Simulation summary

Ru(EtCp)2 adsorbed on Ru(0001) / r2SCAN+rVV10//rev-vdW-DF2 (remark: the same calculation in rev-vdW-DF2 missed its lab check) / energy of adsorption (negative = exothermic) -1.83 eV / formation energy relative to Ru(s), CH4(g) and H2(g) 14.02 eV
CO2(ads) on a-SiO2, Si-CH3 site density 4.1 /nm², intact molecule, surface coverage 0.69 nm^-2 / HSE06-D3//r2SCAN+rVV10 (remark: not checked against measurements; one small patch, and a learned potential made the glass; at best metastable, as a reacted form is lower in r2SCAN+rVV10) / adsorption energy, defined as E(adsorbate/surface) − E(surface) − E(free adsorbate) -0.33 eV
EtSH adsorbed on hydroxylated monoclinic HfO2(-111), with 2.3 terminal OH, 2.3 bridging OH and 2.3 H2O per nm², intact molecule, surface coverage 0.76 nm^-2 / RPA@PBEsol//r2SCAN+rVV10 (remark: not checked against measurements) / adsorption energy, defined as E(adsorbate/surface) − E(surface) − E(free adsorbate) -0.74 eV
Br(ads) on Mo(110) predosed with I to 5.3 atoms per nm², simulation cell of 1.12 nm² in the surface plane / rev-vdW-DF2 (remark: this method missed its lab check on clean surfaces; the layer rearranges into a higher form than its reference, and a lower one may exist) / energy of adsorption (negative = exothermic) -3.34 eV / ΔE_ads relative to the clean surface (positive = weaker adsorption) 0.71 eV